Simulation summary

optB88-vdW predicts that Sn2CGe (space group R3m, rhombohedral) has an electronic DOS in a window of about ±0.2 eV centered on the Fermi energy of 0.187 states/eV per atom and a Fermi velocity averaged over the Fermi surface of 4.450 10⁵ m/s.
r2SCAN predicts that ordered GaP0.5Sb0.5 (space group R3m, rhombohedral) (cell parameters taken from Ga2PAs) (remark: doubtful) has an electronic DOS in a window of about ±0.2 eV centered on the Fermi energy of 0.014 states/eV per atom.
LDA gives fcc aluminum an electronic DOS in a window of about ±0.2 eV centered on the Fermi energy of 0.392 states/eV per atom and a Fermi velocity averaged over the Fermi surface of 15.12 10⁵ m/s.
PBEsol predicts that osmium monosilicide (OsSi) (space group Pm-3m, cubic) (remark: doubtful) has an electronic DOS in a window of about ±0.2 eV centered on the Fermi energy of 0.147 states/eV per atom.
PBEsol gives W5Mo (space group Cmmm, orthorhombic) an electronic DOS in a window of about ±0.2 eV centered on the Fermi energy of 0.496 states/eV per atom.
optB88-vdW gives Mo2VS3Se3 (space group P3m1, trigonal) (cell parameters taken from NbMo2S3Se3) an electronic DOS in a window of about ±0.2 eV centered on the Fermi energy of 0.186 states/eV per atom, a spin polarization ratio near the Fermi energy of -53.94 % and a largest on-site spin moment of 0.861 μ_B.
PBE predicts that Os3Si (space group Fm-3m, cubic) (cell parameters taken from Mo3Si) has an electronic DOS in a window of about ±0.2 eV centered on the Fermi energy of 1.513 states/eV per atom and a Fermi velocity averaged over the Fermi surface of 2.560 10⁵ m/s.
LDA gives a sheet of ReTe2 an electronic DOS in a window of about ±0.2 eV centered on the Fermi energy of 0.793 states/eV per atom.